Formula, Symmetry, Method, Result
CuInGa5, #123, r²SCAN, real part of the relative permittivity at 633 nm -43; imaginary permittivity ε″ at 633 nm 28
chromium niobate (CrNbO4), #12, r2SCAN+U, number of electrons in occupied 3d states per Cr atom 4.0; occupied Cr 3d band centre relative to the VBM -2.40 eV; number of electrons in occupied 4d states per Nb atom 2.5; occupied Nb 4d band centre relative to the VBM -4.73 eV; number of electrons in occupied 2p states per O atom 4.9; occupied O 2p band centre relative to the VBM -3.65 eV
LiEuGaF6, #163, r²SCAN, volume per atom 13 Å^3/atom
Ba2O, #129, r2SCAN+rVV10, shear modulus of elasticity 6.9 GPa; Young's modulus 18.6 GPa; Poisson's coefficient ν 0.34; density 3.94 g/cm³; bulk modulus 17.3 GPa; universal anisotropy 4.2
Ag6InGa2, #2, r²SCAN, Ag–Ga nearest-neighbor distance 2.67 angstrom; Ag–In nearest-neighbor distance 2.81 angstrom
LaYIr2Ge4, Immm, r²SCAN, electric field gradient Vzz at La 8.93 ×10²¹ V/m²; asymmetry parameter of the electric field gradient at La 0.76; unsigned quadrupole coupling constant (QCC) of La 44.5 MHz; highest ν_NQR(La) 8.95 MHz; electric field gradient Vzz at Y -3.11 ×10²¹ V/m²; asymmetry parameter of the electric field gradient at Y 0.04
C2H6FeO6, P21/c, HSE, maximum absolute site-projected moment within Fe spheres 3.49 μ_B
La2SnSe, #63, r2SCAN+rVV10, elastic constant C11 101 GPa; elastic constant C12 31.3 GPa; elastic constant C13 61.6 GPa; elastic constant C22 157 GPa; elastic constant C23 22.2 GPa; elastic constant C33 103 GPa